First-principles data

When SiH3(NMe2) adsorbed on hydroxylated wurtzite ZnO(10-10), with 3.0 terminal OH, 3.0 bridging OH and 3.0 H2O per nm² (molecular adsorbate, areal density 0.75 nm⁻²) is calculated with r2SCAN+rVV10 (remark: at best metastable, as a reacted form is lower in r2SCAN+rVV10), the Bader net charge on the adsorbed molecule or its fragments is 0.04 e and the vacuum-level change caused by the adsorbate is -0.18 eV.

When AlMe2(OiPr) adsorbed on fluorinated monoclinic HfO2(-111), with 18.3 F per nm² (coverage 0.76 per nm², intact) is calculated with r2SCAN+rVV10 (remark: the surface is metastable, as it has a lower form; a bond of the surface opens), the Bader net charge on the adsorbed molecule or its fragments is 0.28 e and the vacuum-level change caused by the adsorbate is -1.50 eV.

When CHOH adsorbed on Mo(110) precovered with 10.7 O per nm² (1.12 nm² cell) is calculated with rev-vdW-DF2 (remark: the layer has a lower arrangement that the search missed), the net adsorbate charge (Bader partitioning of the electron density) is -0.66 e, the adsorbate-induced work function change is -0.41 eV and the top harmonic vibrational frequency of the adsorbed species is 3444 cm^-1.

We ran rev-vdW-DF2 on CH3C(O)CHC(CH2)O adsorbed on Cu(111) and found that its net adsorbate charge (Bader partitioning of the electron density) is -0.98 e, its ΔΦ upon adsorption (1 adsorbate per 0.9 nm²) is -0.57 eV and its top harmonic vibrational frequency of the adsorbed species is 3116 cm^-1.

We ran r2SCAN+rVV10 on Sn(NMe2)4 adsorbed on α-cristobalite SiO2(101) with 4.9 single silanols per nm² (molecular adsorbate, areal density 0.61 nm⁻²) and found that its Bader net charge on the adsorbed molecule or its fragments is 0.19 e and its vacuum-level change caused by the adsorbate is -1.18 eV.

We ran r2SCAN+rVV10 on NH₃ adsorbed on silicon (100)-(2×1) terminated with one Br per dimer atom (molecular adsorbate, areal density 0.85 nm⁻²) and found that its Bader net charge on the adsorbed molecule or its fragments is 0.00 e and its vacuum-level change caused by the adsorbate is -0.09 eV.

We ran r2SCAN+rVV10 on GeH₄ on H-terminated Si₀.₅Ge₀.₅(100)-(2×1), with one H per dimer atom (molecular adsorbate, areal density 0.82 nm⁻²) (remark: one random arrangement of the alloy) and found that its Bader net charge on the adsorbed molecule or its fragments is -0.01 e and its vacuum-level change caused by the adsorbate is -0.02 eV.

When Si₃H₈/CoSi₂(111) (Si-terminated, Si precoverage 16.1 nm⁻²) (periodic surface cell of 1.12 square nanometres) is calculated with rev-vdW-DF2, the net adsorbate charge (Bader partitioning of the electron density) is -0.06 e, the adsorbate-induced work function change is -0.08 eV and the top harmonic vibrational frequency of the adsorbed species is 2143 cm^-1.

We ran rev-vdW-DF2 on W(C₂H₅)F₄_ads on tungsten (110) (remark: some starts fell apart, so it may be short-lived) and found that its net adsorbate charge (Bader partitioning of the electron density) is -1.28 e, its ΔΦ upon adsorption (1 adsorbate per 1.14 nm²) is 0.43 eV and its top harmonic vibrational frequency of the adsorbed species is 3025 cm^-1.

When Ni(CH3CH(CH3)NCHCHNC(CH3)CH3)(iPr-dad) adsorbed on Ni(111) (iPr-dad: 1,4-diisopropyl-1,4-diazabutadiene) is calculated with rev-vdW-DF2, the net adsorbate charge (Bader partitioning of the electron density) is -0.80 e, the ΔΦ upon adsorption (1 adsorbate per 1.32 nm²) is -2.03 eV and the top harmonic vibrational frequency of the adsorbed species is 3057 cm^-1.

We ran rev-vdW-DF2 on NH₂NH adsorbed on the Ru(0001) surface with 1.3 preadsorbed EtCp ligands per nm² (periodic surface cell of 1.59 square nanometres) and found that its net adsorbate charge (Bader partitioning of the electron density) is -0.30 e, its adsorbate-induced work function change is -0.42 eV and its top harmonic vibrational frequency of the adsorbed species is 3349 cm^-1.

When RuCp2 adsorbed on bare cubic TaN(100), distorted (molecular adsorbate, areal density 0.65 nm⁻²) is calculated with r2SCAN+rVV10 (remark: the thin slab distorts; the surface is metastable, as it has a lower form), the Bader net charge on the adsorbed molecule or its fragments is -0.02 e and the work function shift upon adsorption is -0.53 eV.